First-principles data

formula, symmetry, system, functional, number of unpaired electrons in the +3 charge state, number of unpaired electrons in the +2 charge state, number of unpaired electrons in the +1 charge state
Au3Bi4Sm3, I-43d, Bi(i), r2SCAN+rVV10 with HSE06 band edges, 0.00, 1, 0.00